crystal  space group  case  functional  remark  result
one adsorbed niobium atom at a step with a triangular microfacet (B type) on the (111) surface of iridium  -  -  transition-state theory on r2SCAN+rVV10  this method missed its lab check on barriers  Γ_edge per path for hops along the step foot at 25 °C 0.10 s⁻¹; Γ_edge per path for hops along the step foot at 100 °C 47 s⁻¹; Γ_edge per path for hops along the step foot at 250 °C 51000 s⁻¹; Γ_edge per path for hops along the step foot at 400 °C 2.4e+06 s⁻¹
one excess Mg atom in amorphous carbon hydrogenated to 36 at.% H  -  charge +2, Fermi level at mid-gap, mean over cells' lowest sites  PBEsol on r2SCAN geometries  not checked against measurements; the glass is a bond-switching model; charge or spin leaves the guest in some cells  incorporation energy with respect to bulk Mg 3.09 eV; solution energy relative to a free Mg atom 1.38 eV
clean (112̄0)-oriented GaN surface  -  reaction AsH3(g) → AsH2* + H* (dissociative adsorption; AsH2 goes to the Ga atom and H to the N atom) at two bonded surface atoms (bare Ga and bare N), 1.14 nm² cell  r2SCAN+rVV10  -  zero-point correction to the barrier height measured from the adsorbed reactants -0.12 eV; zero-point vibrational energy (ZPVE) correction to the transition state energy with respect to the isolated reactants -0.05 eV; ZPE(adsorbed pre-reaction complex) − ZPE(separated reactants) 0.07 eV; ZPE contribution to the product energy relative to the separated reactants 0.13 eV
reduction half-reaction [TiF₃(OH)(H₂O)₂] + H⁺ + e⁻ ⇌ [TiF₃(H₂O)₃] in aqueous solution  -  -  ωB97M-V/SMD//B3LYP-D4 with 12 explicit outer waters  the method's mean absolute error on like measurements is 0.19 V  E° vs SHE 0.27 V
aluminum at the coherent Rh(111)//Ru(0001) interphase boundary  -  one solute atom per 0.75 nm², matched at 1:1 surface cells, rotated by 0°, Ru strained by -0.6% and -0.6%  PBEsol  the same calculation in r2SCAN missed its lab check; an idealized interface, with no sites tried inside the Ru; the conductor would break within itself first  solute-induced change in the work of separation per solute atom in the Rice-Wang model, solute on the Ru side after fracture (negative = embrittling) 1.20 eV
3-atom W nanocluster on the clean surface of hexagonal La₂O₃, (0001) orientation  -  unreacted with the surface  PBEsol  the same calculation in r2SCAN+rVV10 missed its lab check  heaped or upright form energy, taken relative to the flat-lying form 1.78 eV
amorphous Na₂Si₂O₅ network  -  one triplet O2 molecule, at one cell's bottleneck, centred 0.59 Å from the nearest atom of the undisturbed glass, closest contact O to O 2.21 Å  r2SCAN+rVV10  not checked against measurements; a learned potential made the glass; bonds of the glass change; the search can miss sites where the gas takes an electron or reacts; a lower path may be missing  Ea for permeation (highest transition state on the easiest route through the glass vs. the free gas) 1.23 eV; migration barrier from the lowest-energy site to the highest saddle point on the most favorable path through the glass 1.25 eV; zero-point vibrational energy correction to the permeation barrier height 0.04 eV
Mg4 adsorbed on clean wurtzite ZnO(101̄0)  -  lowest form found, unreacted with the surface  PBEsol  the same calculation in r2SCAN+rVV10 missed its lab check; rests on an intact structure that is metastable against reacting with the surface; the flat form isn't level  energy gain per atom on clustering of isolated adatoms (positive if clustering is favorable) -0.20 eV; energy per atom relative to the bulk metal -0.06 eV; E_bind per atom, free-atom reference (positive = stable) 1.78 eV; energy required to break up into separate 2- and 2-atom clusters on the surface -1.32 eV
hexagonal tantalum aluminum carbide (Ta₂AlC)  P6₃/mmc  Si diffusion via vacancies, on Al's site, paired with a vacancy of Al  RPBE on r2SCAN geometries  not checked against measurements  Eb(solute–vacancy), with Eb > 0 for attraction 0.18 eV
Cl_O in amorphous In-Ga-Zn-O (In:Ga:Zn = 5:1:3)  -  -  r2SCAN  a learned potential made the glass; not checked against measurements; the sites that gave a value needn't be typical  σ(ΔE_rxn) over sites for filling V_O from ½Cl₂ (q = 0 → +1, EF = EC) 0.66 eV; σ(ΔE_rxn) over sites for filling V_O from ½Cl₂ (q = +2 → +1, EF = EC) 0.91 eV
reaction Ru(cyclo[C(CH2CH2)CHCHCHCH])(EtCp)* → Ru(EtCp)* + cyclo[C(CH2CH2)CHCHCHCH]* on Ru(10-11)  -  -  harmonic transition-state theory on optB88-vdW//rev-vdW-DF2  the same calculation in rev-vdW-DF2 missed its lab check on barriers; an adsorbate's ring lies on the surface, and has nearly left its metal  log10 kf(200 °C) in s⁻¹ 11.5; log10 kf(300 °C) in s⁻¹ 11.8; log10 kf(400 °C) in s⁻¹ 12.0
tetragonal zinc tin oxide (Zn₂SnO₄)  P4₁22  Co on the Sn site, with the pure elements as reservoirs  r2SCAN with HSE06 band edges  not checked against measurements  midgap formation energy 2.60 eV; most stable charge state with the Fermi level at midgap 0.00 e